Computed values

Crystal  Space group  Theory  Remark  Result
rhombohedral Ga3In4As4Sb3  R3m, no. 160  MACE-MPA-0 (machine-learned potential)  -  Hill shear modulus 22.01 GPa; VRH-averaged elastic modulus E 57.31 GPa; elastic stiffness c11 84.19 GPa; elastic stiffness c12 33.35 GPa; elastic stiffness c13 26.99 GPa; elastic stiffness c33 90.71 GPa
cubic LiMnAu2  Fm-3m, no. 225  SevenNet-l3i5 (machine-learned potential)  -  Hill shear modulus 12.95 GPa; VRH-averaged elastic modulus E 37.44 GPa; elastic stiffness c11 119.5 GPa; elastic stiffness c12 112.4 GPa; elastic stiffness c44 28.45 GPa; ν (Hill average) 0.446
cubic manganese aluminum  Pm-3m, no. 221  CHGNet 0.3.0 (machine-learned potential)  doubtful: the cell is unstable against strain in DFT  Hill shear modulus 23.48 GPa; VRH-averaged elastic modulus E 65.06 GPa; elastic stiffness c11 108.6 GPa; elastic stiffness c12 87.62 GPa; elastic stiffness c44 39.92 GPa; ν (Hill average) 0.385
rhombohedral Mg4Rh2NiAu  R-3m, no. 166  SevenNet-0 (machine-learned potential)  -  Hill shear modulus 27.31 GPa; VRH-averaged elastic modulus E 75.52 GPa; elastic stiffness c11 165.2 GPa; elastic stiffness c12 87.29 GPa; elastic stiffness c13 71.84 GPa; elastic stiffness c33 173.6 GPa
tetragonal MnNi2InN  P4/mmm, no. 123  MACE-MPA-0 (machine-learned potential)  -  Hill shear modulus 63.44 GPa; VRH-averaged elastic modulus E 166.5 GPa; elastic stiffness c11 217.7 GPa; elastic stiffness c12 115.5 GPa; elastic stiffness c13 97.63 GPa; elastic stiffness c33 280.5 GPa
tetragonal MgTaPt6  P4/mmm, no. 123  EAM (force field)  -  Hill shear modulus 29.46 GPa; VRH-averaged elastic modulus E 83.87 GPa; elastic stiffness c11 195.9 GPa; elastic stiffness c12 175.1 GPa; elastic stiffness c13 173.1 GPa; elastic stiffness c33 205.1 GPa
ScPtCuSn  F-43m  PET-OMat-S (machine-learned potential)  -  Hill shear modulus 23.25 GPa; VRH-averaged elastic modulus E 65.56 GPa; elastic stiffness c11 126.2 GPa; elastic stiffness c12 118.7 GPa; elastic stiffness c44 60.71 GPa; ν (Hill average) 0.410
hexagonal BaAg2Ga3  P6/mmm, no. 191  GGA-PBEsol  -  Hill shear modulus 32.24 GPa; VRH-averaged elastic modulus E 83.17 GPa; elastic stiffness c11 97.78 GPa; elastic stiffness c12 48.24 GPa; elastic stiffness c13 41.69 GPa; elastic stiffness c33 140.1 GPa
PdNi3Au3In3  P3m1  PET-OMat-S (machine-learned potential)  -  Hill shear modulus 23.05 GPa; VRH-averaged elastic modulus E 64.66 GPa; elastic stiffness c11 143.4 GPa; elastic stiffness c12 108.5 GPa; elastic stiffness c13 75.71 GPa; elastic stiffness c33 189.8 GPa
Cs4RbAuO2S  P4/mmm  AM05  -  Hill shear modulus 9.37 GPa; VRH-averaged elastic modulus E 24.75 GPa; elastic stiffness c11 40.43 GPa; elastic stiffness c12 10.36 GPa; elastic stiffness c13 13.02 GPa
tetragonal Mg3La4Ag  P4/mmm, no. 123  PET-MAD-S 1.6 (machine-learned potential)  -  Hill shear modulus 8.84 GPa; VRH-averaged elastic modulus E 24.48 GPa; elastic stiffness c11 39.34 GPa; elastic stiffness c12 36.89 GPa; elastic stiffness c13 33.41 GPa; elastic stiffness c33 35.79 GPa
kesterite Ag2ZnSiS4  -  r2SCAN meta-GGA  -  Hill shear modulus 20.35 GPa; VRH-averaged elastic modulus E 55.56 GPa; elastic stiffness c11 91.51 GPa; elastic stiffness c12 60.57 GPa; elastic stiffness c13 59.36 GPa
monoclinic NaSbTe2  C2/c, no. 15  DFT-LDA  -  Hill shear modulus 13.52 GPa; VRH-averaged elastic modulus E 35.05 GPa; ν (Hill average) 0.296; longitudinal sound velocity vl (polycrystalline) 2.878 km/s; transverse elastic wave velocity in the polycrystal 1.548 km/s; Debye temperature from elastic constants 166.6 K
MoMnCu6  P-6m2  MACE-MPA-0 (machine-learned potential)  not the ground state  Hill shear modulus 42.45 GPa; VRH-averaged elastic modulus E 115.8 GPa; elastic stiffness c11 192.8 GPa; elastic stiffness c12 132.2 GPa; elastic stiffness c13 93.55 GPa; elastic stiffness c33 255.4 GPa
monoclinic Zr4HfCrN6  C2/m, no. 12  MACE-MPA-0 (machine-learned potential)  -  Hill shear modulus 82.66 GPa; VRH-averaged elastic modulus E 212.1 GPa; ν (Hill average) 0.283; longitudinal sound velocity vl (polycrystalline) 6.127 km/s; transverse elastic wave velocity in the polycrystal 3.370 km/s; Debye temperature from elastic constants 476.6 K
rhombohedral Al5P4As  R-3m, no. 166  PET-OMAD-S (machine-learned potential)  -  Hill shear modulus 46.79 GPa; VRH-averaged elastic modulus E 121.6 GPa; elastic stiffness c11 161.8 GPa; elastic stiffness c12 65.79 GPa; elastic stiffness c13 77.16 GPa; elastic stiffness c33 144.2 GPa